Simulation summary

At the GFN1-xTB (tight binding) level, SnSi5 in I-4m2 shows an elastic constant C44 of 42.39 GPa, a Poisson's ratio (Hill average) of 0.302, a Vickers hardness (empirical estimate) of 5.594 GPa, a longitudinal speed of sound in a polycrystal of 6.527 km/s, a transverse speed of sound in a polycrystal of 3.476 km/s and an elastic Debye temperature of 404.3 K.

At the PET-OMat-S (machine-learned potential) level, Zr6GaGe in P-6m2 (remark: doubtful: the cell is unstable against strain in DFT) shows an elastic constant C44 of 53.27 GPa and a Poisson's ratio (Hill average) of 0.394.